{"compound": "ZrSSe", "space_group": "P3m1", "method": "rev-vdW-DF2", "V/N [Å³ per atom]": 24}
{"compound": "L12 Ni3Ga", "method": "AM05", "N(E) within ~0.2 eV of E_F [states/eV per atom]": 0.974, "mean carrier speed at the Fermi energy [10⁵ m/s]": 2.279, "spin polarization near E_F [%]": -39.87, "maximum local spin moment [μB]": 0.257}